Relaxed structures from a DFT study of SiCl2F2 adsorbed on Ru/Si-terminated CsCl-type RuSi(110) precovered with 12.3 F per nm²

They can include metastable forms and reference structures, such as a clean host or a free molecule. Learned potentials proposed many of the starting structures, and made any amorphous part.

A slab (Cl2F14Ru32Si33), relaxed in rev-vdW-DF2 with the first 32 atoms held:
81
Lattice="10.1525 0 0 -3.3842 9.5719 0 0 0 25" pbc="T T F"
Ru 0.846 1.196 6
Si 3.384 1.196 6
Ru 5.922 1.196 6
Si 8.46 1.196 6
Si 0 3.59 6
Ru 2.538 3.59 6
Si 5.076 3.59 6
Ru 7.614 3.59 6
Ru -0.846 5.982 6
Si 1.692 5.982 6
Ru 4.23 5.982 6
Si 6.768 5.982 6
Si -1.692 8.375 6
Ru 0.846 8.375 6
Si 3.384 8.375 6
Ru 5.922 8.375 6
Si 0 0 8.072
Ru 2.538 0 8.072
Si 5.076 0 8.072
Ru 7.614 0 8.072
Ru -0.846 2.393 8.072
Si 1.692 2.393 8.072
Ru 4.23 2.393 8.072
Si 6.768 2.393 8.072
Si -1.692 4.786 8.072
Ru 0.846 4.786 8.072
Si 3.384 4.786 8.072
Ru 5.922 4.786 8.072
Ru -2.538 7.179 8.072
Si 0 7.179 8.072
Ru 2.538 7.179 8.072
Si 5.076 7.179 8.072
Ru 0.828 1.152 10.041
Ru 5.922 1.179 9.995
Ru 7.597 3.577 9.966
Ru -0.846 6.016 9.983
Ru 4.232 5.957 10.039
Ru 0.829 8.345 10.047
Si 3.457 1.161 10.115
Si 8.472 1.166 10.138
Ru 2.469 3.527 10.119
Ru 5.862 8.3 10.125
Si -0.105 3.577 10.186
Si 5.001 3.556 10.232
Si 1.698 5.89 10.169
Si 6.834 5.948 10.169
Si 3.288 8.341 10.266
Si -1.781 8.379 10.273
Ru 0.558 4.857 12.041
Ru 2.502 0.062 12.11
Ru 7.417 0.104 12.072
Ru 4.29 2.237 12.054
Ru 9.149 2.339 12.058
Ru 5.987 4.662 12.103
Ru -2.345 6.968 12.144
Ru 2.464 7.04 12.136
Si 0.076 7.264 12.128
Si 1.615 2.393 12.22
Si 5.247 7.013 12.219
Si 6.684 2.317 12.828
Si 8.314 4.562 12.839
Si 2.331 8.953 13.542
F 4.265 0.218 13.729
F 1.498 3.106 13.725
F 5.06 7.626 13.744
F 3.19 5.516 13.84
F 9.747 0.57 13.9
Si 4.619 4.656 14.03
Si -2.306 9.435 13.97
F 4.001 3.168 14.351
F -2.643 7.877 14.372
F 6.684 2.243 14.463
F 8.532 4.573 14.455
F 2.667 8.724 15.087
F 0.072 7.196 15.182
F 1.69 0.427 15.332
F 5.12 5.155 15.454
Cl 1.122 4.821 16.557
Si 0.073 6.54 16.643
F -1.433 6.255 17.022
Cl 0.859 7.869 17.935

A slab (Cl2F14Ru32Si33), relaxed in rev-vdW-DF2 with the first 32 atoms held:
81
Lattice="10.1525 0 0 -3.3842 9.5719 0 0 0 25" pbc="T T F"
Ru 0.846 1.196 6
Si 3.384 1.196 6
Ru 5.922 1.196 6
Si 8.46 1.196 6
Si 0 3.59 6
Ru 2.538 3.59 6
Si 5.076 3.59 6
Ru 7.614 3.59 6
Ru -0.846 5.982 6
Si 1.692 5.982 6
Ru 4.23 5.982 6
Si 6.768 5.982 6
Si -1.692 8.375 6
Ru 0.846 8.375 6
Si 3.384 8.375 6
Ru 5.922 8.375 6
Si 0 0 8.072
Ru 2.538 0 8.072
Si 5.076 0 8.072
Ru 7.614 0 8.072
Ru -0.846 2.393 8.072
Si 1.692 2.393 8.072
Ru 4.23 2.393 8.072
Si 6.768 2.393 8.072
Si -1.692 4.786 8.072
Ru 0.846 4.786 8.072
Si 3.384 4.786 8.072
Ru 5.922 4.786 8.072
Ru -2.538 7.179 8.072
Si 0 7.179 8.072
Ru 2.538 7.179 8.072
Si 5.076 7.179 8.072
Ru 0.829 1.152 10.041
Ru 5.923 1.179 9.995
Ru 7.597 3.577 9.966
Ru -0.845 6.015 9.983
Ru 4.232 5.957 10.04
Ru 0.829 8.345 10.047
Si 3.457 1.161 10.115
Si 8.472 1.165 10.138
Ru 2.469 3.527 10.118
Ru 5.861 8.301 10.126
Si -0.106 3.576 10.185
Si 5 3.556 10.232
Si 1.698 5.89 10.17
Si 6.834 5.949 10.168
Si 3.288 8.34 10.266
Si -1.78 8.379 10.273
Ru 0.56 4.855 12.04
Ru 2.503 0.062 12.11
Ru 7.411 0.106 12.073
Ru 4.29 2.237 12.053
Ru 9.151 2.335 12.058
Ru 5.988 4.662 12.102
Ru -2.344 6.968 12.143
Ru 2.463 7.042 12.138
Si 0.077 7.263 12.129
Si 1.619 2.393 12.221
Si 5.248 7.012 12.218
Si 6.684 2.319 12.829
Si 8.315 4.56 12.831
Si 2.328 8.952 13.549
F 4.263 0.218 13.732
F 1.5 3.107 13.725
F 5.058 7.625 13.742
F 3.195 5.519 13.843
F 9.744 0.576 13.895
Si 4.623 4.658 14.03
Si -2.309 9.44 13.968
F 4.005 3.172 14.357
F 8.537 4.56 14.447
F -2.649 7.881 14.365
F 6.688 2.247 14.464
F 2.662 8.72 15.093
F 0.068 7.211 15.212
F 1.683 0.429 15.332
F 5.132 5.161 15.451
Cl 1.134 4.814 16.534
Si 0.096 6.539 16.665
Cl -1.794 6.285 17.304
F 0.854 7.551 17.613

A slab (Cl2F14Ru32Si33), relaxed in rev-vdW-DF2 with the first 32 atoms held:
81
Lattice="10.1525 0 0 -3.3842 9.5719 0 0 0 25" pbc="T T F"
Ru 0.846 1.196 6
Si 3.384 1.196 6
Ru 5.922 1.196 6
Si 8.46 1.196 6
Si 0 3.59 6
Ru 2.538 3.59 6
Si 5.076 3.59 6
Ru 7.614 3.59 6
Ru -0.846 5.982 6
Si 1.692 5.982 6
Ru 4.23 5.982 6
Si 6.768 5.982 6
Si -1.692 8.375 6
Ru 0.846 8.375 6
Si 3.384 8.375 6
Ru 5.922 8.375 6
Si 0 0 8.072
Ru 2.538 0 8.072
Si 5.076 0 8.072
Ru 7.614 0 8.072
Ru -0.846 2.393 8.072
Si 1.692 2.393 8.072
Ru 4.23 2.393 8.072
Si 6.768 2.393 8.072
Si -1.692 4.786 8.072
Ru 0.846 4.786 8.072
Si 3.384 4.786 8.072
Ru 5.922 4.786 8.072
Ru -2.538 7.179 8.072
Si 0 7.179 8.072
Ru 2.538 7.179 8.072
Si 5.076 7.179 8.072
Ru 0.828 1.152 10.041
Ru 5.922 1.179 9.995
Ru 7.597 3.577 9.966
Ru -0.846 6.015 9.983
Ru 4.232 5.957 10.04
Ru 0.829 8.345 10.047
Si 3.457 1.161 10.115
Si 8.472 1.166 10.138
Ru 2.469 3.527 10.118
Ru 5.862 8.301 10.125
Si -0.105 3.577 10.186
Si 5.001 3.556 10.232
Si 1.698 5.89 10.168
Si 6.834 5.948 10.169
Si 3.288 8.341 10.266
Si -1.781 8.379 10.273
Ru 0.558 4.856 12.041
Ru 2.502 0.062 12.11
Ru 7.416 0.104 12.072
Ru 4.29 2.236 12.054
Ru 9.149 2.338 12.058
Ru 5.988 4.662 12.103
Ru -2.345 6.968 12.144
Ru 2.464 7.04 12.136
Si 0.076 7.264 12.128
Si 1.616 2.393 12.221
Si 5.248 7.012 12.219
Si 6.684 2.317 12.829
Si 8.314 4.561 12.839
Si 2.33 8.953 13.543
F 4.264 0.218 13.729
F 1.498 3.106 13.725
F 5.06 7.625 13.744
F 3.19 5.515 13.839
F 9.747 0.57 13.9
Si 4.619 4.656 14.029
Si -2.307 9.435 13.97
F 4.001 3.168 14.351
F -2.643 7.877 14.372
F 6.685 2.243 14.464
F 8.534 4.57 14.454
F 2.665 8.723 15.088
F 0.068 7.19 15.184
F 1.69 0.426 15.332
F 5.12 5.156 15.453
Cl 1.131 4.821 16.559
Si 0.072 6.535 16.645
F -1.432 6.24 17.023
Cl 0.849 7.869 17.937

A slab (Cl2F14Ru32Si33), relaxed in rev-vdW-DF2 with the first 32 atoms held:
81
Lattice="10.1525 0 0 -3.3842 9.5719 0 0 0 25" pbc="T T F"
Ru 0.846 1.196 6
Si 3.384 1.196 6
Ru 5.922 1.196 6
Si 8.46 1.196 6
Si 0 3.59 6
Ru 2.538 3.59 6
Si 5.076 3.59 6
Ru 7.614 3.59 6
Ru -0.846 5.982 6
Si 1.692 5.982 6
Ru 4.23 5.982 6
Si 6.768 5.982 6
Si -1.692 8.375 6
Ru 0.846 8.375 6
Si 3.384 8.375 6
Ru 5.922 8.375 6
Si 0 0 8.072
Ru 2.538 0 8.072
Si 5.076 0 8.072
Ru 7.614 0 8.072
Ru -0.846 2.393 8.072
Si 1.692 2.393 8.072
Ru 4.23 2.393 8.072
Si 6.768 2.393 8.072
Si -1.692 4.786 8.072
Ru 0.846 4.786 8.072
Si 3.384 4.786 8.072
Ru 5.922 4.786 8.072
Ru -2.538 7.179 8.072
Si 0 7.179 8.072
Ru 2.538 7.179 8.072
Si 5.076 7.179 8.072
Ru 0.84 1.201 10.021
Ru 5.926 1.184 10.018
Ru -0.841 5.982 10.007
Ru 4.213 5.976 9.965
Ru 0.847 8.377 10.047
Ru 5.916 8.39 9.982
Ru 2.556 3.605 10.066
Ru 7.651 3.608 10.11
Si 6.759 6.05 10.147
Si 3.414 8.361 10.139
Si 3.358 1.25 10.179
Si 8.457 1.228 10.201
Si 5.145 3.585 10.195
Si 1.679 5.994 10.165
Si -1.68 8.396 10.185
Si 0.056 3.551 10.287
Ru 4.339 2.377 12.024
Ru 5.768 5.017 12.007
Ru 2.597 0.038 12.056
Ru 0.735 4.926 12.12
Ru -2.544 7.222 12.061
Ru 2.618 7.167 12.061
Ru 4.325 9.565 12.116
Ru -0.694 2.312 12.224
Si 8.365 4.725 12.298
Si 3.314 4.753 12.379
Si 1.874 9.525 12.382
Si -0.008 7.248 12.487
Si 0.097 0.009 12.71
Si 5.096 7.359 12.734
F 2.448 2.156 13.759
F 5.927 2.376 13.82
F 7.924 4.864 13.881
Si 7.183 1.287 14.039
Si 0.896 2.707 13.956
F 3.488 4.618 14.01
F 1.351 9.506 13.965
F -0.114 7.257 14.119
F 1.003 4.318 14.332
F 5.205 7.117 14.337
F -3.048 9.306 14.31
F 8.336 2.405 14.372
F 0.585 2.147 15.41
F 6.925 0.659 15.474
F 5.826 4.569 15.897
Cl 3.898 2.519 16.763
Si 4.757 4.33 17.044
Cl 3.403 5.827 17.055
F 5.537 4.323 18.42

A slab (F12Ru32Si32), relaxed in rev-vdW-DF2 with the first 32 atoms held:
76
Lattice="10.1525 0 0 -3.3842 9.5719 0 0 0 25" pbc="T T F"
Ru 0.846 1.196 6
Si 3.384 1.196 6
Ru 5.922 1.196 6
Si 8.46 1.196 6
Si 0 3.59 6
Ru 2.538 3.59 6
Si 5.076 3.59 6
Ru 7.614 3.59 6
Ru -0.846 5.982 6
Si 1.692 5.982 6
Ru 4.23 5.982 6
Si 6.768 5.982 6
Si -1.692 8.375 6
Ru 0.846 8.375 6
Si 3.384 8.375 6
Ru 5.922 8.375 6
Si 0 0 8.072
Ru 2.538 0 8.072
Si 5.076 0 8.072
Ru 7.614 0 8.072
Ru -0.846 2.393 8.072
Si 1.692 2.393 8.072
Ru 4.23 2.393 8.072
Si 6.768 2.393 8.072
Si -1.692 4.786 8.072
Ru 0.846 4.786 8.072
Si 3.384 4.786 8.072
Ru 5.922 4.786 8.072
Ru -2.538 7.179 8.072
Si 0 7.179 8.072
Ru 2.538 7.179 8.072
Si 5.076 7.179 8.072
Ru 0.827 1.152 10.04
Ru 5.922 1.177 9.996
Ru 7.597 3.576 9.965
Ru -0.846 6.015 9.983
Ru 4.231 5.957 10.039
Ru 0.83 8.343 10.049
Si 3.458 1.161 10.114
Si 8.47 1.163 10.14
Ru 2.467 3.528 10.119
Ru 5.862 8.299 10.125
Si -0.106 3.577 10.186
Si 5.001 3.556 10.23
Si 1.698 5.89 10.169
Si 6.834 5.949 10.169
Si 3.287 8.34 10.27
Si -1.783 8.379 10.272
Ru 0.557 4.858 12.042
Ru 2.499 0.064 12.106
Ru 7.42 0.097 12.076
Ru 4.292 2.237 12.053
Ru 9.149 2.339 12.057
Ru 5.987 4.662 12.101
Ru -2.343 6.967 12.145
Ru 2.466 7.03 12.141
Si 0.076 7.262 12.123
Si 1.617 2.391 12.217
Si 5.246 7.014 12.223
Si 6.685 2.313 12.825
Si 8.311 4.56 12.842
Si 2.331 8.949 13.543
F 4.261 0.214 13.719
F 1.499 3.134 13.709
F 3.195 5.51 13.847
F 5.079 7.622 13.751
F 9.739 0.557 13.892
Si 4.622 4.649 14.029
Si -2.305 9.445 13.972
F 4.003 3.157 14.336
F -2.605 7.885 14.389
F 6.685 2.24 14.459
F 8.536 4.569 14.453
F 2.628 8.693 15.089
F 1.69 0.47 15.316
F 5.132 5.135 15.452
